First-principles data

[r²SCAN] Ag2SrAs2 [I4/mmm, #139]: average partial charge on strontium by Bader partitioning = 1.46 e, average partial charge on silver by Bader partitioning = -0.01 e, average partial charge on arsenic by Bader partitioning = -0.72 e
[r²SCAN] RhSrP [P213, #198]: average partial charge on strontium by Bader partitioning = 1.38 e, average partial charge on rhodium by Bader partitioning = -0.70 e, average partial charge on phosphorus by Bader partitioning = -0.69 e
[r²SCAN] GaPt6Si [I-42m, #121]: average partial charge on platinum by Bader partitioning = -0.44 e, average partial charge on gallium by Bader partitioning = 1.00 e, average partial charge on silicon by Bader partitioning = 1.64 e
[r²SCAN] V4SnC2As [P-6m2]: average partial charge on vanadium by Bader partitioning = 1.29 e, average partial charge on tin by Bader partitioning = -0.59 e, average partial charge on carbon by Bader partitioning = -1.81 e, average partial charge on arsenic by Bader partitioning = -0.95 e
[r2SCAN+rVV10] C22H46N6S2 [P-1]: average partial charge on carbon by Bader partitioning = 0.25 e, average partial charge on hydrogen by Bader partitioning = 0.05 e, average partial charge on nitrogen by Bader partitioning = -1.23 e, average partial charge on sulfur by Bader partitioning = -0.16 e
[r²SCAN] Zn2Au3Ca3 [Cmcm, #63]: average partial charge on calcium by Bader partitioning = 1.41 e, average partial charge on gold by Bader partitioning = -1.39 e, average partial charge on zinc by Bader partitioning = -0.03 e
[r²SCAN] Pt5Fe [P-62m, #189]: average partial charge on iron by Bader partitioning = 1.03 e, average partial charge on platinum by Bader partitioning = -0.21 e
[r²SCAN] CuLi4H5 [R-3m, #166]: average partial charge on lithium by Bader partitioning = 0.87 e, average partial charge on copper by Bader partitioning = 0.33 e, average partial charge on hydrogen by Bader partitioning = -0.76 e
[r²SCAN] Sn3In [P21/m, #11]: average partial charge on indium by Bader partitioning = 0.17 e, average partial charge on tin by Bader partitioning = -0.06 e
[r²SCAN] InRuHf2 [P4/mmm, #123]: average partial charge on hafnium by Bader partitioning = 1.26 e, average partial charge on ruthenium by Bader partitioning = -1.68 e, average partial charge on indium by Bader partitioning = -0.84 e
[r2SCAN+rVV10] GdCl3·6H2O [P2/c]: average partial charge on gadolinium by Bader partitioning = 2.28 e, average partial charge on oxygen by Bader partitioning = -1.25 e, average partial charge on hydrogen by Bader partitioning = 0.62 e, average partial charge on chlorine by Bader partitioning = -0.74 e
[r2SCAN+rVV10] In2SrBa2Sb4 [C2/m, #12]: average partial charge on barium by Bader partitioning = 1.33 e, average partial charge on strontium by Bader partitioning = 1.40 e, average partial charge on indium by Bader partitioning = 0.36 e, average partial charge on antimony by Bader partitioning = -1.19 e
[r²SCAN] SnTi4SbN2 [P-6m2, #187]: average partial charge on titanium by Bader partitioning = 1.44 e, average partial charge on tin by Bader partitioning = -0.91 e, average partial charge on antimony by Bader partitioning = -0.95 e, average partial charge on nitrogen by Bader partitioning = -1.95 e
[r2SCAN+rVV10] MgS [P63/m, #176]: average partial charge on magnesium by Bader partitioning = 1.68 e, average partial charge on sulfur by Bader partitioning = -1.68 e
[r²SCAN] L12 In3U: average partial charge on uranium by Bader partitioning = 1.14 e, average partial charge on indium by Bader partitioning = -0.38 e
[r²SCAN] Hg3PF6 [P-31m, #162]: average partial charge on mercury by Bader partitioning = 0.31 e, average partial charge on phosphorus by Bader partitioning = 3.99 e, average partial charge on fluorine by Bader partitioning = -0.82 e